Computed values

low-density amorphous structure of InGaZnO4 at 5.53 grams per cubic centimetre, O atom (bonded to 3 In at 2.06 to 2.10 Å), quenched structure 4, no defects / HSE06 on r²SCAN geometries (remark: such values missed their lab check; a learned potential made the glass) / ¹⁷O QCC (C_Q) 3.90 MHz